r2SCAN predicts that Nb4C2SbAs in P-6m2 has a ratio of absorption cross-section to particle volume for a small sphere suspended in water at wavelengths of 400 to 700 nm of 14 μm²/μm³ and a ratio of absorption cross-section to particle volume for a small sphere suspended in water at wavelengths of 700 to 1350 nm of 4.1 μm²/μm³.

r2SCAN predicts that Ag₅Se in No. 189 has a ratio of absorption cross-section to particle volume for a small sphere suspended in water at wavelengths of 400 to 700 nm of 17 μm²/μm³ and a ratio of absorption cross-section to particle volume for a small sphere suspended in water at wavelengths of 700 to 1350 nm of 6.3 μm²/μm³.

r2SCAN predicts that Mg₂Rh₄GaSn in No. 123 has a ratio of absorption cross-section to particle volume for a small sphere suspended in water at wavelengths of 400 to 700 nm of 18 μm²/μm³ and a ratio of absorption cross-section to particle volume for a small sphere suspended in water at wavelengths of 700 to 1350 nm of 5.7 μm²/μm³.

r2SCAN predicts that K₃Zn₄F₁₂ in No. 229 has a ratio of absorption cross-section to particle volume for a small sphere suspended in water at wavelengths of 400 to 700 nm of 1.4 μm²/μm³ and a ratio of absorption cross-section to particle volume for a small sphere suspended in water at wavelengths of 700 to 1350 nm of 8.3 μm²/μm³.

r2SCAN predicts that MgGaGe in No. 166 has a ratio of absorption cross-section to particle volume for a small sphere suspended in water at wavelengths of 400 to 700 nm of 8.6 μm²/μm³ and a ratio of absorption cross-section to particle volume for a small sphere suspended in water at wavelengths of 700 to 1350 nm of 3.4 μm²/μm³.

r2SCAN predicts that Nb₅W₂Mo₅ in No. 12 has a ratio of absorption cross-section to particle volume for a small sphere suspended in water at wavelengths of 400 to 700 nm of 11 μm²/μm³ and a ratio of absorption cross-section to particle volume for a small sphere suspended in water at wavelengths of 700 to 1350 nm of 3.8 μm²/μm³.

r²SCAN+rVV10 gives lanthanum monotelluride (LaTe) in No. 194 a ratio of absorption cross-section to particle volume for a small sphere suspended in water at wavelengths of 400 to 700 nm of 13 μm²/μm³ and a ratio of absorption cross-section to particle volume for a small sphere suspended in water at wavelengths of 700 to 1350 nm of 11 μm²/μm³.

r2SCAN predicts that CaYAgAl in No. 216 has a ratio of absorption cross-section to particle volume for a small sphere suspended in water at wavelengths of 400 to 700 nm of 21 μm²/μm³ and a ratio of absorption cross-section to particle volume for a small sphere suspended in water at wavelengths of 700 to 1350 nm of 10 μm²/μm³.

r2SCAN predicts that La₂Co₂Te in No. 194 has a ratio of absorption cross-section to particle volume for a small sphere suspended in water at wavelengths of 400 to 700 nm of 13 μm²/μm³ and a ratio of absorption cross-section to particle volume for a small sphere suspended in water at wavelengths of 700 to 1350 nm of 4.4 μm²/μm³.

r2SCAN predicts that La₂PdPt₃Sb₄ in No. 115 has a ratio of absorption cross-section to particle volume for a small sphere suspended in water at wavelengths of 400 to 700 nm of 17 μm²/μm³ and a ratio of absorption cross-section to particle volume for a small sphere suspended in water at wavelengths of 700 to 1350 nm of 7.3 μm²/μm³.

r2SCAN predicts that Sr₂MgZn₄Si₃ in No. 115 has a ratio of absorption cross-section to particle volume for a small sphere suspended in water at wavelengths of 400 to 700 nm of 11 μm²/μm³ and a ratio of absorption cross-section to particle volume for a small sphere suspended in water at wavelengths of 700 to 1350 nm of 6.0 μm²/μm³.

r2SCAN gives CaRuGe in No. 129 a ratio of absorption cross-section to particle volume for a small sphere suspended in water at wavelengths of 400 to 700 nm of 16 μm²/μm³ and a ratio of absorption cross-section to particle volume for a small sphere suspended in water at wavelengths of 700 to 1350 nm of 5.3 μm²/μm³.

r2SCAN gives Ca₂MgPd₃Sb₄ in No. 115 a ratio of absorption cross-section to particle volume for a small sphere suspended in water at wavelengths of 400 to 700 nm of 17 μm²/μm³ and a ratio of absorption cross-section to particle volume for a small sphere suspended in water at wavelengths of 700 to 1350 nm of 9.1 μm²/μm³.

r2SCAN predicts that ZnTi₄N₂S in No. 187 has a ratio of absorption cross-section to particle volume for a small sphere suspended in water at wavelengths of 400 to 700 nm of 17 μm²/μm³ and a ratio of absorption cross-section to particle volume for a small sphere suspended in water at wavelengths of 700 to 1350 nm of 5.1 μm²/μm³.

r2SCAN gives Au₆Al₂Ge in No. 12 a ratio of absorption cross-section to particle volume for a small sphere suspended in water at wavelengths of 400 to 700 nm of 15 μm²/μm³ and a ratio of absorption cross-section to particle volume for a small sphere suspended in water at wavelengths of 700 to 1350 nm of 2.9 μm²/μm³.

r2SCAN predicts that SrRhIn2Al2 in Pmma has a ratio of absorption cross-section to particle volume for a small sphere suspended in water at wavelengths of 400 to 700 nm of 12 μm²/μm³ and a ratio of absorption cross-section to particle volume for a small sphere suspended in water at wavelengths of 700 to 1350 nm of 4.7 μm²/μm³.

r2SCAN gives SrMgPt₂Al in No. 119 a ratio of absorption cross-section to particle volume for a small sphere suspended in water at wavelengths of 400 to 700 nm of 25 μm²/μm³ and a ratio of absorption cross-section to particle volume for a small sphere suspended in water at wavelengths of 700 to 1350 nm of 6.1 μm²/μm³.

r2SCAN gives VP2 in C2/m a ratio of absorption cross-section to particle volume for a small sphere suspended in water at wavelengths of 400 to 700 nm of 6.3 μm²/μm³ and a ratio of absorption cross-section to particle volume for a small sphere suspended in water at wavelengths of 700 to 1350 nm of 2.9 μm²/μm³.

r2SCAN gives YRhPdSi₂ in No. 119 a ratio of absorption cross-section to particle volume for a small sphere suspended in water at wavelengths of 400 to 700 nm of 23 μm²/μm³ and a ratio of absorption cross-section to particle volume for a small sphere suspended in water at wavelengths of 700 to 1350 nm of 4.7 μm²/μm³.

r2SCAN predicts that IrCuZn in No. 12 has a ratio of absorption cross-section to particle volume for a small sphere suspended in water at wavelengths of 400 to 700 nm of 13 μm²/μm³ and a ratio of absorption cross-section to particle volume for a small sphere suspended in water at wavelengths of 700 to 1350 nm of 4.4 μm²/μm³.

r²SCAN+rVV10 predicts that Th3P4-type La₃Te₄ has a ratio of absorption cross-section to particle volume for a small sphere suspended in water at wavelengths of 400 to 700 nm of 5.5 μm²/μm³ and a ratio of absorption cross-section to particle volume for a small sphere suspended in water at wavelengths of 700 to 1350 nm of 5.4 μm²/μm³.

r2SCAN gives Hf3NiIr2Ga2Al in Amm2 a ratio of absorption cross-section to particle volume for a small sphere suspended in water at wavelengths of 400 to 700 nm of 11 μm²/μm³ and a ratio of absorption cross-section to particle volume for a small sphere suspended in water at wavelengths of 700 to 1350 nm of 3.1 μm²/μm³.

r2SCAN gives Mg₈PdBi₂ in No. 12 a ratio of absorption cross-section to particle volume for a small sphere suspended in water at wavelengths of 400 to 700 nm of 15 μm²/μm³ and a ratio of absorption cross-section to particle volume for a small sphere suspended in water at wavelengths of 700 to 1350 nm of 5.5 μm²/μm³.

r2SCAN gives Ag₂Au₈Zn in No. 12 a ratio of absorption cross-section to particle volume for a small sphere suspended in water at wavelengths of 400 to 700 nm of 34 μm²/μm³ and a ratio of absorption cross-section to particle volume for a small sphere suspended in water at wavelengths of 700 to 1350 nm of 0.94 μm²/μm³.